Computed values

We ran r²SCAN on Sc3IrGaAl2Ge2 [Amm2] and found that its average Bader volume per Sc atom is 11.5 Å^3, its average Bader volume per Ir atom is 32.9 Å^3, its average Bader volume per Ga atom is 16.5 Å^3, its average Bader volume per Al atom is 8.0 Å^3 and its average Bader volume per Ge atom is 28.3 Å^3.
When FeSb4O12 [P1] is calculated with HSE, the calculated band gap is 2.1 eV.
We ran r2SCAN+rVV10 shifted to the HSE06 gap on Zn2PtBr8 [C2/m] and found that its refractive index n at 28° from [100] (λ = 589 nm) is 2.66, its refractive index nb at 589 nm is 2.90 and its principal refractive index at 589 nm (axis inclined 29° to c) is 3.25.
We ran r²SCAN on magnesium hexafluorosilicate (MgSiF6) [R-3] and found that its in-plane (ab) electron effective mass is 0.57 m₀ and its electron effective mass along c is 0.56 m₀.